Calculated properties

formula  space group  system  functional  remark  result
tetragonal Ag<sub>2</sub>ZnSiTe<sub>4</sub>  I-4  hole-type charge carriers  HSE06 + SOC  -  Seebeck coefficient at 900 K and a carrier concentration of 1e+18 cm⁻³ 613 μV K⁻¹; Seebeck coefficient at 900 K and a carrier concentration of 1e+19 cm⁻³ 417 μV K⁻¹; Seebeck coefficient at 900 K and a carrier concentration of 1e+20 cm⁻³ 235 μV K⁻¹; Seebeck coefficient at 900 K and a carrier concentration of 1e+21 cm⁻³ 96 μV K⁻¹
hexagonal KMo<sub>3</sub>S<sub>3</sub>  P6<sub>3</sub>/m  conduction-band electrons  HSE06 + SOC  -  Seebeck coefficient at 600 K and a carrier concentration of 1e+18 cm⁻³ -2 μV K⁻¹; Seebeck coefficient at 600 K and a carrier concentration of 1e+19 cm⁻³ -4 μV K⁻¹; Seebeck coefficient at 600 K and a carrier concentration of 1e+20 cm⁻³ -10 μV K⁻¹
Ba5Cd2Sb4O2  C2/m  electrons  r2SCAN + SOC  The undoped crystal's own electrons and holes change the coefficient by 10 μV/K or more up to 10¹⁸ per cm³ at 300 K, up to 10¹⁹ at 600 K and up to 10²⁰ at 900 K, and the second set's often at heavier doping and lower temperature too. Those values hang on the gap, and on giving electrons and holes the same relaxation time. r2SCAN usually makes a gap too narrow. HSE06 gives these bands a gap of 0.37 eV  Seebeck coefficient at 900 K and a carrier concentration of 1e+18 cm⁻³ -92 μV K⁻¹; Seebeck coefficient at 900 K and a carrier concentration of 1e+19 cm⁻³ -112 μV K⁻¹; Seebeck coefficient at 900 K and a carrier concentration of 1e+20 cm⁻³ -152 μV K⁻¹
rhombohedral ordered In<sub>0.5</sub>Al<sub>0.5</sub>As  R3m  at 300 kelvin  r2SCAN+rVV10  -  κ<sub>ph</sub> 25 W/(m·K); lattice thermal conductivity κ<sub>l</sub> in the absence of isotopic disorder 25 W/(m·K); lattice thermal conductivity of a polycrystal with 100 nm grains 11 W/(m·K); lattice contribution to the thermal diffusivity 17 mm²/s; volumetric specific heat at constant volume 1.50 MJ/(m³ K); heat-capacity-weighted mean anharmonic linewidth relative to frequency (%) 0.52
rhombohedral Tl<sub>6</sub>TeO<sub>12</sub>  R-3  at 300 kelvin  r²SCAN  -  lattice thermal conductivity κ<sub>L</sub> of an individual 100 nm crystallite along the a axis 2.0 W/(m·K); b-axis κ<sub>ph</sub> within one 100 nm crystallite 2.0 W/(m·K); lattice thermal conductivity κ<sub>L</sub> of an individual 100 nm crystallite along the c axis 1.9 W/(m·K)
monoclinic Sr<sub>3</sub>Zn<sub>2</sub>P<sub>4</sub>  C2/m  conduction-band electrons  HSE06 + SOC  -  maximum S²σ/τ at 300 K 8.0 ×10¹⁰ W/(m K² s); maximum S²σ/τ at 600 K 16 ×10¹⁰ W/(m K² s); maximum S²σ/τ at 900 K 22 ×10¹⁰ W/(m K² s)
Sr3In2P4  Pnnm  at 600 K  r2SCAN+rVV10  -  median group velocity of heat-carrying phonons along the direction of highest thermal conductivity 2.0 km s⁻¹; median heat-carrier lifetime in the most thermally conductive direction 5.7 ps
hexagonal VWSe<sub>2</sub>S<sub>2</sub>  P-6m2  at 600 kelvin  r2SCAN+rVV10  -  frequency at 50% cumulative lattice thermal conductivity for 100 nm grains 99 1/cm; frequency at 90% cumulative lattice thermal conductivity for 100 nm grains 145 1/cm
Sr2Co3O8  P-1  -  r2SCAN+U and HSE06  -  optical permittivity ε<sub>opt</sub> 5.83; ionic part of the relative permittivity 6.10; index of refraction (n) 2.41; double refraction 0.656; below-gap reflectance 0.172; electronic contribution to the polarizability 23.0 Å³ per formula unit
triclinic ordered TiGe<sub>0.25</sub>Si<sub>1.75</sub>  P-1  -  GGA-PBEsol  -  unscreened plasma frequency 3.1 eV; square root of the mean-square Fermi velocity 0.44 ×10⁶ m/s; Allen–Dynes logarithmically averaged phonon energy 31 meV; coupling-weighted RMS phonon energy 35 meV; electron-phonon coupling constant λ times mean square phonon energy 240 meV²; phonon energy at which the cumulative electron-phonon coupling λ(ω) reaches half its total 35 meV
cubic CaPb<sub>3</sub>  Pm-3m  hole-type charge carriers  HSE06 + SOC  -  maximum S²σ/τ at 300 K 0.27 ×10¹⁰ W/(m K² s); maximum S²σ/τ at 600 K 2.4 ×10¹⁰ W/(m K² s); maximum S²σ/τ at 900 K 3.1 ×10¹⁰ W/(m K² s)
triclinic BaTi<sub>6</sub>O<sub>13</sub>  P-1  conduction-band electrons  HSE06 + SOC  The electrons are so heavy that they may hop rather than move in bands, which the calculation assumes  Seebeck coefficient at 900 K and a carrier concentration of 1e+18 cm⁻³ -819 μV K⁻¹; Seebeck coefficient at 900 K and a carrier concentration of 1e+19 cm⁻³ -620 μV K⁻¹; Seebeck coefficient at 900 K and a carrier concentration of 1e+20 cm⁻³ -422 μV K⁻¹; Seebeck coefficient at 900 K and a carrier concentration of 1e+21 cm⁻³ -224 μV K⁻¹
monoclinic In<sub>4</sub>P<sub>6</sub>N<sub>12</sub>S  Cm  -  r2SCAN + SOC  The undoped crystal's own electrons and holes change the coefficient by 10 μV/K or more up to 10¹⁹ per cm³ at 900 K, and the second set's often at heavier doping and lower temperature too. Those values hang on the gap, and on giving electrons and holes the same relaxation time. r2SCAN usually makes a gap too narrow. HSE06 gives these bands a gap of 1.52 eV  relaxation-time-normalized electrical conductivity of the undoped crystal at 600 K 0.00046 ×10¹⁸ per Ω m s; relaxation-time-normalized electrical conductivity of the undoped crystal at 900 K 0.018 ×10¹⁸ per Ω m s
Ti7NbN8  Fm-3m  -  r²SCAN  -  mean CLTE (1000 K) 9.8 ×10⁻⁶ K⁻¹; mean CLTE (1300 K) 10.0 ×10⁻⁶ K⁻¹
orthorhombic CaLu<sub>2</sub>S<sub>4</sub>  Pnma  -  r²SCAN  without LO-TO splitting  ω<sub>max</sub>(Γ) 331 1/cm
Li<sub>2</sub>WO<sub>4</sub>-I  -  at 600 kelvin  r²SCAN  -  median free path of the heat carriers 21 nm; κ-weighted median phonon speed 1.9 km s⁻¹; median τ of heat-carrying phonons 10 ps
cubic TiMnCoGe  F-43m  -  HSE06  -  optical permittivity ε<sub>opt</sub> 21.7; index of refraction (n) 4.65; double refraction 0.000; below-gap reflectance 0.418; electronic contribution to the polarizability 10.0 Å³ per formula unit
orthorhombic Y<sub>3</sub>GaO<sub>6</sub>  Cmc2<sub>1</sub>  hole-type charge carriers  HSE06 + SOC  -  Seebeck coefficient at 600 K and a carrier concentration of 1e+18 cm⁻³ 724 μV K⁻¹; Seebeck coefficient at 600 K and a carrier concentration of 1e+19 cm⁻³ 525 μV K⁻¹; Seebeck coefficient at 600 K and a carrier concentration of 1e+20 cm⁻³ 327 μV K⁻¹; Seebeck coefficient at 600 K and a carrier concentration of 1e+21 cm⁻³ 132 μV K⁻¹
cubic Bi<sub>2</sub>Pt<sub>2</sub>O<sub>7</sub>  Fd-3m  -  r2SCAN + SOC  The undoped crystal's own electrons and holes change the coefficient by 10 μV/K or more up to 10¹⁸ per cm³ at 600 K and up to 10¹⁹ at 900 K, and the second set's often at heavier doping and lower temperature too. Those values hang on the gap, and on giving electrons and holes the same relaxation time. r2SCAN usually makes a gap too narrow. HSE06 gives these bands a gap of 1.83 eV  S<sub>undoped</sub>(600 K) 291 μV K⁻¹; S<sub>undoped</sub>(900 K) 223 μV K⁻¹
orthorhombic SrZn<sub>2</sub>Ti<sub>2</sub>O<sub>7</sub>  Imm2  -  r²SCAN  -  distance to the convex hull 56 meV atom⁻¹; cohesive energy per atom 5.60 eV atom⁻¹; mass per unit volume 4.85 g/cm^3
brannerite-type ZnV2O6  C2/m  -  r²SCAN  -  root-mean-square displacement of Zn along one axis at 298 K 0.111 Å; root-mean-square displacement of V along one axis at 298 K 0.075 Å; root-mean-square displacement of O along one axis at 298 K 0.098 Å
triclinic TlBi<sub>2</sub>Cl<sub>7</sub>  P-1  -  r2SCAN+rVV10  -  root-mean-square displacement of Tl along one axis at 298 K 0.224 Å; root-mean-square displacement of Bi along one axis at 298 K 0.144 Å; root-mean-square displacement of Cl along one axis at 298 K 0.182 Å
monoclinic Cs<sub>2</sub>Y<sub>2</sub>PaSe<sub>6</sub>  C2/m  -  r2SCAN+rVV10  -  Pa a-axis RMS displacement at 298 K 0.089 Å; r.m.s. amplitude of vibration of protactinium parallel to the b axis at 298 K 0.086 Å; rms displacement of Pa along c at 298 K 0.110 Å; Se a-axis RMS displacement at 298 K 0.105 Å; r.m.s. amplitude of vibration of selenium parallel to the b axis at 298 K 0.105 Å; rms displacement of Se along c at 298 K 0.110 Å
tetragonal Ca<sub>4</sub>In<sub>2</sub>N  I4<sub>1</sub>/amd  -  r²SCAN  -  Tc with μ* = 0.10 0.00 K; Tc with μ* = 0.16 0.00 K